Simulation summary

PBEsol on HSE06 geometries predicts that interstitial Au in Si (charge 0, spin 1/2, about Td symmetry, nucleus: Si with 4 Si at 2.35 to 2.44 Å and 1 Au at 2.77 Å, 2.77 Å from the atom with the most spin, mean of 6 alike) (remark: this charge is never the stable one; probably depends on the cell's size; the isotropic part lacks core polarization) has an isotropic hyperfine constant a(²⁹Si) of -22.0 MHz and an axial component b of the ²⁹Si hyperfine tensor (A∥ = a + 2b) of 0.21 MHz. DD-PBE0 on HSE06 geometries predicts that the vacancy-F pair (Va_{Ge}–F_{i}) in zincblende SiGe (an ordered alloy, charge -2, spin 1/2, about Cs symmetry, nucleus: Si with 4 Ge at 2.40 to 2.42 Å, 6.27 Å from the atom with the most spin, mean of 2 alike) (remark: the isotropic part lacks core polarization) has an isotropic hyperfine constant a(²⁹Si) of -13.0 MHz and an axial component b of the ²⁹Si hyperfine tensor (A∥ = a + 2b) of -2.15 MHz. r²SCAN on HSE06 geometries predicts that Cl on C's site in 4H-SiC (P63mc) (4H polytype, charge 0, spin 1/2, on the hexagonal site of C, about Cs symmetry, nucleus: Si with 4 C at 1.89 to 1.90 Å and 1 Si at 2.64 Å, 2.64 Å from the atom with the most spin) (remark: the isotropic part lacks core polarization) has an isotropic hyperfine constant a(²⁹Si) of -22.3 MHz and an axial component b of the ²⁹Si hyperfine tensor (A∥ = a + 2b) of -0.96 MHz. r²SCAN on HSE06 geometries predicts that the Al-C pair (Al_{Si}–C_{N}) in beta-Si3N4 (charge +1, spin 1/2, on the N site with 3 Si at a mean 1.73 Å, about C1 symmetry, nucleus: Si with 4 N at 1.70 to 1.90 Å, 2.72 Å from the atom with the most spin) (remark: the isotropic part lacks core polarization) has an isotropic hyperfine constant a(²⁹Si) of -15.6 MHz and an axial component b of the ²⁹Si hyperfine tensor (A∥ = a + 2b) of -1.96 MHz.